First-principles data

## HF adsorbed on Si-terminated hexagonal MoSi2(10-11)
RPBE//rev-vdW-DF2 results
remark: the same calculation in rev-vdW-DF2 missed its lab check on binding energies
Gibbs adsorption energy within the harmonic approximation at 200 °C and 10 Pa: 0.85 eV
Gibbs adsorption energy within the harmonic approximation at 300 °C and 10 Pa: 1.04 eV
Gibbs adsorption energy within the harmonic approximation at 400 °C and 10 Pa: 1.22 eV

## amorphous InGaO_x (In/Ga = 1/5), In atom (bonded to 5 O and 1 H; to 6 O without the defect; 2.01 Å from the defect) at an O vacancy holding two H (charge 0; as two H on metals; the missing O was bonded to 1 In and 3 Ga; nearest metals Ga at 2.1 Å, Ga at 2.1 Å, In at 2.3 Å, Ga at 2.8 Å and In at 3.5 Å)
LAK on r2SCAN geometries results
remark: such values missed their lab check, which had only other elements; a learned potential made the glass
¹¹⁵In NQCC (C_Q): -139 MHz